Computed values

Compound; Symmetry; Functional; Result
Ti3P; P4_2/n; r²SCAN; "V_zz at the P nucleus -0.97 ×10²¹ V/m²; η_Q(P) 0.71"
Sc4RhPd2Au; R-3m; r²SCAN; mean atomic volume 17.9 Å³/atom
KNiScS3; P2_1/m; r²SCAN; heat of formation -1.47 eV atom⁻¹
TaRuOsAl; F-43m; r²SCAN; "L* 77; CIE 1976 a* coordinate 0.00; CIELAB b* (+ yellow, − blue) -3; CIELAB chroma C* 3"